Within optB88-vdW, Al_In× in ordered In0.25Ga0.5Al0.25As [I-4] (32-atom cell, from the pure elements) (remark: doubtful: it includes the strain energy of another functional's geometry) is found to have a formation energy of -0.8 eV.
A neutral Ni vacancy (11-fold site) in Ni6HfGe4 [P-6m2] (33-atom cell, from the pure elements) was studied in HSE06 (remark: doubtful: it includes the strain energy of another functional's geometry), where its formation energy equals 1.3 eV.